PtPd8Zn2 (100) surface (C2/m, #12), t_film = 6.7 Å by mBEEF => work function φ 4.61 eV
K3InBr4 (100) surface (I4/mmm, #139), t_film = 16.3 Å by r2SCAN meta-GGA => ionization potential (IP) 4.65 eV
pyrite-type palladium pernitride, calcium on the palladium site (Ca(Pd)), substituted fraction x = 1/8 by r2SCAN-L => calculated HOMO-LUMO gap 0.000 eV
BaNi2Si (100) surface (Pmmn, #59), t_film = 4.0 Å by DFT-LDA (remark: doubtful: it includes the strain energy of another functional's geometry) => γ_surf 1.30 J m-2